Q: What does HISS give for a regular Si-O bond near the interface of HfO2/nitrided SiO2 on Si(001) (1.4 Å into the amorphous SiO2 from interface 2, the first interface of SiO2 with HfO2, total charge 0, reaction: Si-O + H2O → Si-OH + H-O) (remark: one path at one site in one model; not checked against measurements)?
A: The energy of the transition state with respect to the neutral site plus free H₂O is 0.95 eV and the energy change from the isolated neutral site and gaseous H₂O to the final state is 0.57 eV.

Q: What does r2SCAN + one-dimensional multiphonon theory with HSE06 coupling give for C on O's site in HfZrO4 (space group Pc) (on the O site with 1 Hf + 2 Zr neighbours at a mean 2.11 Å, net spin 1 μB at charge +1 and 0 μB at charge 0, in a metastable form at charge +1) (remark: one charge is never the lowest (negative U); other routes probably dominate; depends on where the coupling is taken; such values missed their lab check badly, and real capture can be far faster)?
A: The electron capture cross-section σ_n at 300 K via direct multiphonon emission, defect charge q = +1 before capture is 1.1e-17 cm².

Task: estimate the DD-r2SCAN result for the selenium–tellurium complex (Se_Si–Te_Si) in Si (spin magnetic moments of 1 and 0 μB in charge states +1 and 0, respectively) (remark: depends on the cell's size).
Answer: total mass-weighted distortion ΔQ (+1/0) 0.69 amu^½ Å and ΔR_max between charge states +1 and 0 0.05 Å

Task: estimate the optB88-vdW on rev-vdW-DF2 geometries result for an ordered monolayer of the thiol C10H5F17S (R-SH → RS* + H*, R = 1H,1H,2H,2H-perfluorodecyl, H* on a surface anion) on uncoated AlN(101̄0) substrate (packing density 2.16 molecules/nm², 1 per supercell) (remark: this kind of calculation missed its lab check; such changes were mostly too negative).
Answer: work function shift relative to the uncoated surface, from the vacuum potential step in the absence of band bending -0.62 eV